RPBE//rev-vdW-DF2 gives HCOOH(ads) → HCOO(ads) + H(ads) on Mo(321) at a PhEt precoverage of 1.2 nm⁻² (1.67 nm² cell, PhEt: ethylbenzene) an activation energy from the adsorbed reactant of 0.60 eV and a transition-state energy relative to the separately adsorbed products of 2.13 eV.

r2SCAN+rVV10 gives a free-standing (100) film of 8 cation layers cut from tetragonal (P42/nmc) Hf0.5Zr0.5O2 (indexed on a 3.6 × 3.6 × 5.2 Å cell, Hf and Zr in alternate planes, with 5 H2O taken up on each face per 37 Å² cell) (remark: not checked against measurements; it may have no barrier to the lower form; only metastable) an average bond length d$_{avg}$ between surface OH and its 3 coordinating cations of 2.27 Å, an avg. OH Bader charge (at the surface, bound to 3 cations) of -0.69 e, an average QTAIM charge of surface H$_{2}$O without cation coordination of -0.01 e, an average metal–H$_{2}$O bond length of surface μ_1-H$_{2}$O of 2.35 Å and an average Bader charge of surface H$_{2}$O bonded to 1 cation of -0.02 e.

r2SCAN + harmonic transition-state theory gives interstitial fluorine (F$_\text{i}$) diffusion in Ti$_{2}$CN (space group I4$_{1}$/amd) (F on the N site with that atom kicked out in the ground state, along the fastest diffusion direction, [001]) (remark: not checked against measurements; the lowest interstitial has a host atom off its site, which may take a high barrier to reach; in the undisturbed crystal it would dissolve less, bind to vacancies much more strongly and perhaps move faster; most of the impurity would be trapped at vacancies, so a measured diffusivity would be lower; reaching this path from the most stable site may cost more) a log10 of the diffusion coefficient in m²/s at 100 °C of -35.7, a log10 of the diffusion coefficient in m²/s at 400 °C of -23.0, a log10 of the diffusion coefficient in m²/s at 800 °C of -17.2, an apparent activation energy of the diffusion coefficient at 400 °C of 2.10 eV and a base-10 logarithm of the Arrhenius prefactor for diffusion in m²/s at 400 °C of -7.3.

HSE06 ΔSCF on r2SCAN+rVV10 geometries gives an F atom (in F2S; bonded to S; one of 2 alike) of reacted SF4 (split into F2S (on Ge) and 2 × F (on Ge)) on clean (100) surface of germanium with p(2×2) ordering of buckled dimers (0.78 nm⁻² coverage) (remark: its lab check passed, but had no case like this; other products may be lower; less sure, as electrons probably drifted into a level that the hole pulls down) a F 1s core-level binding energy (CLBE, from the surface's pre-adsorption vacuum level, aligned to one measured peak) of 690.86 eV.

DFT (r2SCAN) predicts that an O atom (bonded to 3 In and 1 Zn; 3.95 Å from the defect) at an O vacancy holding two H (charge 0; as two H on metals; the missing O was bonded to 1 In, 2 Ga and 1 Zn; nearest metals Ga at 1.7 Å, Zn at 1.8 Å, In at 2.2 Å, Ga at 3.1 Å and In at 3.7 Å) in amorphous In-Ga-Zn-O (In:Ga:Zn = 2:1:1) (remark: not checked against measurements; a learned potential made the glass; with the core hole its sign may differ) has an initial-state chemical shift of the O 1s binding energy from its mean in the defect-free film of -0.09 eV and a defect-induced initial-state shift in the O 1s binding energy of the same atom of 0.00 eV.

HSE06 ΔSCF on r2SCAN+rVV10 geometries gives a C atom (in C2H7N, which has no bond to the surface; bonded to 3 H and N; one of 2 alike) of reacted Hf(NMe2)4 (split into C6H19HfN3 (with H from the slab, on Hf and O) and C2H7N (with H from the slab, with no bond to the surface)) on hydroxylated monoclinic HfO2(-111), with 2.3 terminal OH, 2.3 bridging OH and 2.3 H2O per nm² (coverage 0.76 per nm²) (remark: its lab check passed, but had no case like this; other products may be lower) a C 1s core-level binding energy (CLBE, from the surface's pre-adsorption vacuum level, aligned to one measured peak) of 291.28 eV.

rev-vdW-DF2 predicts that CH$_{3}$CC* on Al/Rh-terminated RhAl(110) precovered with 4.9 AlCl/nm² (periodic surface cell of 1.01 square nanometres) (remark: this method missed its lab check on clean surfaces) has a formation energy relative to CH$_{4}$(g) and H$_{2}$(g) of 3.95 eV and a weakening of adsorption relative to the clean surface (positive if weaker) of 0.49 eV.

DFT (r2SCAN) predicts that a pair made of an aluminum dopant on a gallium site and a nitrogen monovacancy (AlGa–VN) in wurtzite GaN (space group P6$_{3}$mc) (total magnetic moment 1 μB for q = +2 and 0 μB for q = +1) (remark: one charge is never the lowest (negative U); the pair isn't bound at some charges; one charge would lose its carrier to a band; from an extrapolated curve; such barriers missed their lab check, and real ones can be far lower) has a Marcus barrier for conduction-band electron capture by the +2 charge state of 0.85 eV and a Marcus barrier for valence-band hole capture by the +1 charge state of 0.24 eV.

HISS gives a pair made of a silicon antisite on the carbon site and hydrogen in an interstitial position (Si$_\text{C}$–H$_\text{i}$) in 4H-SiC (k-type C site, M = 0 μB (q = +1), M = 1 μB (q = 0), metastable structure at q = 0) (remark: one charge is never the lowest (negative U); this method missed its lab check) a (0/+) donor level above the valence band of 2.58 eV and a (0/+) donor level below the conduction band of 1.10 eV.

harmonic transition-state theory on optB88-vdW//rev-vdW-DF2 predicts that the reaction Ir(acac)(CO)2* + H* → Ir(CO)2* + Hacac* on Ir(100) (Hacac: acetylacetone (enol), acac: acetylacetonate) (remark: the same calculation in rev-vdW-DF2 missed its lab check on barriers; the saddle is only one stage's, and another may be higher; DFT didn't follow the whole path) has a log10 of the forward rate constant in site⁻¹ s⁻¹ at 200 °C and unit coverages of 3.8, a log10 of the forward rate constant in site⁻¹ s⁻¹ at 300 °C and unit coverages of 5.5, a log10 of the forward rate constant in site⁻¹ s⁻¹ at 400 °C and unit coverages of 6.7 and a log10 of the reverse rate constant in s⁻¹ at 300 °C, per site at unit coverages of 3.1.

RPBE on r2SCAN geometries gives Si on Ir's site in IrO2 (space group P42/mnm) (remark: not checked against measurements) a defect formation energy of dissolved Si, chemical potentials fixed by bulk Si and bulk Ir of -4.22 eV.

LAK on r2SCAN geometries predicts that Si-doped α-Ga$_{2}$O$_{3}$ (R-3c) with 6.25% of the Ga sites substituted (2.6×10²¹ cm⁻³) (periodically doped with neutral impurities, r2SCAN cell parameters from before doping, excluding SOC) (remark: the same calculation in HSE06 missed its lab check) has an optical effective mass m*$_{opt}$ from rigidly filling the undoped host's conduction band with as many electrons of 0.533 m_e and a bare plasma frequency ω$_{p}$ of the pristine host under rigid-band n-type doping to the same carrier density of 2.59 eV.

DFT (r2SCAN) gives an O atom (bonded to 3 Ga; 3.23 Å from the defect) (the lower in shift of 2 such) at interstitial H (charge -1; as a hydroxyl; nearest metals Ga at 2.4 Å, Ga at 2.6 Å, Ga at 2.6 Å, Ga at 2.7 Å and Ga at 2.8 Å) in amorphous Ga2O3 (remark: not checked against measurements; a learned potential made the glass; metals trap two of the electrons; includes a lasting rearrangement of the glass; without the cell's charged background, about 0.2 eV higher per unit of positive charge; with the core hole its sign may differ) an initial-state chemical shift of the O 1s binding energy from its mean in the defect-free film of -0.73 eV and a defect-induced initial-state shift in the O 1s binding energy of the same atom of -0.06 eV.

PBE0-D3(BJ)/SMD//B3LYP-D4 with 12 explicit outer waters gives Ge(OH)$_{4}$ + C$_{6}$H$_{6}$O = Ge(C$_{6}$H$_{5}$O)(OH)$_{3}$(H$_{2}$O) (aqueous) (ligand, in any protonation state: phenolate) (remark: not checked against measurements, and ωB97M-V/SMD's mean absolute error on binding constants is 2.5 log units) a log K at 25 °C of -4.9.

DD-PBE0 on HSE06 geometries predicts that a pair made of a carbon dopant on a silicon site and a zirconium dopant on a silicon site (CSi–ZrSi) in α-quartz SiO$_{2}$ (charge +1, spin 1/2, about C1 symmetry, nucleus: Si with 4 O at 1.61 to 1.62 Å, 3.91 Å from the atom with the most spin) (remark: the isotropic part lacks core polarization) has an isotropic hyperfine constant a(²⁹Si) of 0.90 MHz and an anisotropic ²⁹Si hyperfine constant b (A∥ = a + 2b) of -0.25 MHz.

LAK with a full core hole on r2SCAN geometries predicts that an O atom (neighbours Ga at 1.86 Å (which has 4 O), Ga at 1.91 Å (5 O), In at 2.14 Å (6 O); 3.73 Å from the defect) at an O vacancy (charge +2; the missing O was bonded to 1 In and 2 Ga; nearest metals Ga at 2.5 Å, In at 2.7 Å, In at 3.4 Å, Ga at 3.6 Å and Ga at 3.7 Å) in amorphous In-Ga oxide (In:Ga = 1:5) (1 eV broadening, energy scale calibrated to ZnO's measured peak) (remark: such values missed their lab check; a learned potential made the glass; includes a lasting rearrangement of the glass) has an O K-edge absorption threshold (taken at a cross-section of 0.25 Mb) of 532.10 eV, an E$_{centroid}$ (O K-edge XAS, 528–548 eV) of 538.67 eV, a photon energy of the 1st of 3 absorption maxima at the oxygen K edge of 533.7 eV, an O K-edge absorption peak energy (2nd of 3 peaks) of 536.2 eV and a photon energy at the 3rd of 3 O K-edge absorption maxima of 539.2 eV.

rev-vdW-DF2//r2SCAN+rVV10 predicts that the reaction Sn* + 4 F* + THF(g) → Sn vacancy + SnF4(THF)(g) at a top Sn atom (originally bonded to 6 F) on SnF4(001) (1.65 nm² cell) (remark: not checked against measurements) has an overall reaction energy per removed atom of 2.30 eV.

r2SCAN+rVV10//rev-vdW-DF2 gives the decomposition of surface-bound CH$_{3}$OH to surface-bound CH$_{3}$O and H on Ru(0001) with 5.9 coadsorbed C$_{2}$H$_{5}$ per nm² (periodic surface cell of 1.02 square nanometres) (remark: not checked against measurements) a ΔE$_{rxn}$ (species adsorbed separately) of -0.43 eV.

harmonic transition-state theory on RPBE//rev-vdW-DF2 gives cyclo[CH$_{2}$CH$_{2}$CH$_{2}$CH$_{2}$CH$_{2}$CH$_{2}$CH$_{2}$CH$_{2}$](ads) → cyclo[CH$_{2}$CH$_{2}$CH$_{2}$CH$_{2}$CH$_{2}$CH$_{2}$CH$_{2}$CH](ads) + H(ads) over Al/Cu-terminated θ-CuAl$_{2}$(101) (remark: the reactant is unbound in this method, so this means little) a log10(k$_{f}$/s⁻¹) at 200 °C of -6.1, a log10(k$_{f}$/s⁻¹) at 300 °C of -2.9 and a log10(k$_{f}$/s⁻¹) at 400 °C of -0.7.

rev-vdW-DF2 gives the CH$_{3}$C(CH$_{3}$)NCH adsorbate on a Ni/Si-terminated NiSi(010) slab (bulk axes b < a < c) (remark: this method missed its lab check) a formation energy relative to CH$_{4}$(g), NH$_{3}$(g) and H$_{2}$(g) of 2.86 eV.

DFT (r2SCAN) predicts that a Ga atom (with a share of the trapped electrons; neighbours O at 1.89, 1.91, 2.05 and 2.10 Å; nearest metal In at 3.05 Å; 1.62 Å from the defect) at an O vacancy (charge 0; the missing O was bonded to 3 In and 1 Ga; nearest metals Ga at 1.6 Å, In at 2.0 Å, In at 2.3 Å, In at 2.7 Å and Ga at 3.4 Å) in amorphous In-Ga oxide (In:Ga = 3:1) (remark: not checked against measurements; a learned potential made the glass; it may ionize in a larger cell; with the core hole its sign may differ) has an initial-state chemical shift of the Ga 1s binding energy from its mean in the defect-free film of 0.15 eV and a defect-induced initial-state shift in the Ga 1s binding energy of the same atom of 0.46 eV.

PBEsol ΔSCF on r2SCAN+rVV10 geometries gives a surface O atom (bonded to 3 Al; 3.7 Å below the adsorbate-free surface's top heavy atom) beside intact adsorbed GaEt3 on amorphous Al$_{2}$O$_{3}$ with a surface fluorine density of 7.2 nm⁻² (0.90 nm⁻² coverage) (remark: its lab check passed, but had no case like this; one small patch, and a learned potential made the glass; the surface is metastable, as it has a lower form; a bond of the surface opens) an O 1s core-level binding energy (CLBE, from the surface's pre-adsorption vacuum level, aligned to one measured peak) of 537.52 eV and a binding energy offset of the oxygen 1s photoemission peak from the substrate's own peak of -0.22 eV.

ωB97M-V/SMD//B3LYP-D4 with no outer waters predicts that the formation of [Mo(C$_{4}$H$_{4}$O$_{6}$)(H$_{2}$O)$_{3}$]⁺ from [Mo(H$_{2}$O)$_{6}$]³⁺ and C$_{4}$H$_{4}$O$_{6}$²⁻ in aqueous solution with release of 3 H$_{2}$O (ligand, in any protonation state: L-tartrate) (remark: this method missed its lab check; the method's mean absolute error on like measurements is 9.3 log units) has a log stability constant (log₁₀ K) at 25 °C of 18.0 and a ΔG°_rxn(25 °C) of -102.8 kJ/mol.

HSE06 on r2SCAN geometries gives an O atom (bonded to 2 In, 1 Ga and 1 Zn; 3.57 Å from the defect) at interstitial H (charge +1; as a hydroxyl; nearest metals Ga at 2.4 Å, Zn at 2.7 Å, In at 2.7 Å, Ga at 2.8 Å and In at 3.2 Å) in amorphous In-Ga-Zn-O (In:Ga:Zn = 3:2:1) (remark: such values missed their lab check; a learned potential made the glass) a C_Q (e²qQ/h) of ¹⁷O of -2.84 MHz.

DFT (r2SCAN) gives an H atom (neighbours In at 1.83 Å (which has 4 O), In at 2.37 Å (5 O); nearest O at 2.59 and 2.63 Å) at an O vacancy holding one H (charge -1; as H on metal; the missing O was bonded to 4 In; nearest metals In at 2.0 Å, In at 2.2 Å, In at 2.4 Å, In at 2.6 Å and Ga at 3.4 Å) in a-InGaO (In:Ga = 2:1) (remark: such values missed their lab check, which had only other elements; a learned potential made the glass; it may ionize in a larger cell; metals trap two of the electrons, and in HSE06 such forms are almost never as stable as charge +1; includes a lasting rearrangement of the glass) a NQCC C_Q for ²H of 0.051 MHz and an asymmetry parameter of the nuclear quadrupole interaction of 0.17.

r2SCAN+rVV10 predicts that the etch step (*N)SiF3 + COF2(g) → *N(COF) + SiF4(g) (COF2 breaking the last Si-N back bond; once the site has reacted with 2 HF; the site also has a dative bond) on β-Si3N4(0001) with 6.0 NH2 and 6.0 NH per nm² (1.50 nm² cell) (remark: the reference surface relaxed to a lower form) has a ZPE correction to the reactant adsorption energy of 0.03 eV.

B3LYP-D4/C-PCM gives the second transition state in the aqueous oxidation of the Si-H bond of Si(SiH3)2(OH)-H (a cluster model of silicon) by H2O2 with NH3 (3 further explicit waters, etchant at 1 mol/L, its parts already together, multistep oxidation; at this point: H-O forms, Si-H breaks and O-O breaks) a distance between the central Si and the leaving H of 1.574 Å and an absolute value of the imaginary frequency of 577 cm^-1.

HSE06 on r2SCAN+rVV10 geometries predicts that Sr-doped m-Hf$_{0.5}$Zr$_{0.5}$O$_{2}$ (P21/c), 3.12 cat% Sr, with 1.56% compensating O vacancies (lattice-matched to the polar phase's (111) plane under -1% biaxial strain, own minimum-energy orientation, cation disorder from a single Zr$_{16}$Hf$_{15}$SrO$_{63}$ SQS) (remark: not checked against measurements; the monoclinic phase is strongly distorted) has an energy relative to the polar orthorhombic Pca2_1 film of 9.6 meV per formula unit.

ωB97M-V/SMD//B3LYP-D4 predicts that the second transition state in the aqueous cleavage of the Si-C bond of SiF3-CH2Si(OH)3 (a cluster model of SiC or SiCO) by OH⁻ (3 further explicit waters, etchant at 1 mol/L, associative path; at this point: Si-C breaks and H transfer) has a WBI of the Si–C bond to the leaving group of 0.36, a partial charge on the central Si from IAO population analysis of 1.94 e and a partial charge on the leaving carbon from intrinsic atomic orbital analysis of -1.17 e.

DFT (r2SCAN) gives a Zn atom (bonded to 5 O; 2.53 Å from the defect) at interstitial H (charge +1; as a hydroxyl; nearest metals Zn at 2.4 Å, Zn at 2.5 Å, Zn at 2.6 Å, Zn at 2.7 Å and In at 2.7 Å) in a-InZnO (In:Zn = 1:2) (remark: such values missed their lab check; a learned potential made the glass) a ⁶⁷Zn NMR quadrupolar coupling parameter C_Q of 22.6 MHz and an asymmetry parameter of the nuclear quadrupole interaction of 0.44.

PBEsol (partly with r2SCAN force constants) + T-matrix predicts that a substitutional tellurium impurity (TeSi) in diamond cubic Si (electrically neutral) (remark: not checked against measurements; rough, as its electronic state depends on the k-points; sensitive to a small gap between the defect's levels) has a ν$_{res}$, lowest resonant scattering frequency of phonons, sharp or broad, from phase shifts of 2.0 THz.

r2SCAN with half a core hole predicts that an O atom (neighbours Zn at 1.96 Å (which has 4 O), Zn at 1.99 Å (3 O), Zn at 2.06 Å (4 O), Zn at 2.10 Å (5 O); 2.49 Å from the defect) at an O vacancy (charge 0; the missing O was bonded to 1 Ga and 2 Zn; nearest metals Zn at 1.6 Å, Zn at 1.6 Å, Ga at 1.6 Å, Zn at 3.2 Å and Zn at 3.4 Å) in amorphous Ga-Zn oxide (Ga:Zn = 1:5) (1 eV broadening, energy scale calibrated to ZnO's measured peak) (remark: such values missed their lab check; a learned potential made the glass) has an O K-edge absorption threshold (taken at a cross-section of 0.25 Mb) of 530.86 eV, an E$_{centroid}$ (O K-edge XAS, 528–548 eV) of 538.78 eV, a photon energy of the 1st of 3 absorption maxima at the oxygen K edge of 534.6 eV, an O K-edge absorption peak energy (2nd of 3 peaks) of 540.2 eV and a photon energy at the 3rd of 3 O K-edge absorption maxima of 542.9 eV.